formula	system	theory	remark	reaction barrier, largest energy increase from a minimum to a saddle [eV]	ΔE_TS with reactants at infinite separation as reference [eV]
hydroxylated α-cristobalite SiO2(101) with 4.9 single silanols per nm²	reaction O-Mo(NtBu)2(NMe2)* + H2S → O-Mo(NtBu)2(SH)* + HNMe2 (co-reactant's ligand exchange; following O-H* + Mo(NtBu)2(NMe2)2 → O-Mo(NtBu)2(NMe2)* + HNMe2; the grafted Mo is bonded to one O of the surface), lateral cell area of 1.63 nm²	RPBE//r2SCAN+rVV10	r2SCAN+rVV10 missed its lab check on barriers	0.36	0.37